First-principles data

Q: What does PBEsol on HSE06 geometries give for the C–Zr complex (C_N–Zr_Al) in AlN (aluminium nitride) (charge -1, spin 1/2, about Cs symmetry, nucleus: N with 4 Al at 1.89 to 1.91 Å, 3.52 Å from the atom with the most spin)?
A: The ¹⁴N nuclear quadrupole coupling constant is -0.15 MHz and the spin-up minus spin-down electron count in the atom's Voronoi cell is 0.019 electrons.

Task: estimate the r2SCAN on HSE06 geometries result for a Pd atom occupying a Ga lattice site (Pd_Ga) in GaN (gallium mononitride) (charge +1, spin 1, about C3v symmetry, nucleus: N with 3 Ga at 1.94 to 1.98 Å and 1 Pd at 2.06 Å, 2.06 Å from the atom with the most spin, mean of 3 alike).
Answer: ¹⁴N nuclear quadrupole coupling constant 1.60 MHz and spin-up minus spin-down electron count in the atom's Voronoi cell 0.314 electrons

Q: What does PBEsol on HSE06 geometries give for the Si–vacancy complex (Si_B–V_B) in h-boron nitride (space group P63/mmc) (at the measured lattice, charge -3, spin 1/2, about C1 symmetry, nucleus: N with 2 B at 1.41 to 1.45 Å and 1 Si at 1.71 Å, 1.71 Å from the atom with the most spin) (remark: the sign means little, as η is near 1)?
A: The ¹⁴N nuclear quadrupole coupling constant is -0.47 MHz.